DFT results

At the r²SCAN+rVV10 level, the etch step (*Si)(*SiH)2SiH + CF3(g) → (*Si)(*SiH)2Si• + CHF3(g) (CF3• taking H) on H/Si(110) at a coverage of one H on every top-layer Si atom (computational cell spanning 1.25 nm² in the surface plane) (remark: not checked against measurements) shows a reactant adsorption energy (negative if bound) of -0.18 eV, an energy of the separated products relative to the separated reactants of -1.15 eV, an energy change on forming the adsorbed products from the separated reactants of -1.30 eV and a desorption energy of the gas-phase product of 0.16 eV.
At the RPBE//r²SCAN+rVV10 level, the etch step (*O)SiF3 + HF(g) → *OH + SiF4(g) (HF breaking the last Si-O back bond; once the site has reacted with 2 HF; the site also has a dative bond to *NH2) on amorphous Si2N2O terminated with 1.7 NH2, 3.4 OH and 3.4 NH groups per nm² (at the Si that starts bonded to F at 1.64, F at 1.64, F at 1.67, N at 1.75 and O at 1.77 Å, whose 1.77 Å bond breaks, 1.18 nm² cell) (remark: not checked against measurements; one patch of a glass that a learned potential made; one site of one small amorphous model; the reference surface relaxed to a lower form; the surface is metastable, as it has a lower form) shows a reactant adsorption energy (negative if bound) of -0.46 eV and a reaction energy from separated reactants to separated products at the most favorable site found of -1.38 eV.
According to HSE06-D3(BJ)//r²SCAN+rVV10, the reaction Si2H6(g) → SiH3* + SiH3* (dissociative adsorption) at the two atoms of one dimer (bare Ge and bare Ge) on H-terminated Si0.5Ge0.5(001)-(2×1) apart from the reaction site, pseudomorphically strained to Si (−2.0%) (cell cross-section 2.36 nm² parallel to the surface) (remark: not checked against measurements; one random arrangement of the alloy) has an adsorption energy before reaction (negative if bound) of -0.64 eV and a reaction energy relative to the separated reactants of -2.34 eV.
According to HSE06-D3(BJ)//r²SCAN+rVV10, the reaction O-Hf(MeCp)2(OMe)* + H2O → O-Hf(MeCp)2(OH)* + MeOH (co-reactant's ligand exchange; following O-H* + Hf(MeCp)2Me(OMe) → O-Hf(MeCp)2(OMe)* + CH4; the grafted Hf is bonded to one O of the surface) on α-cristobalite SiO2(101) with 4.9 single silanols per nm² (1.63 nm² cell) (remark: not checked against measurements) has an adsorption energy before reaction (negative if bound) of -0.75 eV, an overall reaction energy, from separated reactants to separated products of 0.05 eV, a reaction energy at the most stable site found, from separated reactants to separated products of -0.09 eV, a pre-desorption reaction energy, from separated reactants to adsorbed products of -0.03 eV and a product desorption energy of 0.08 eV.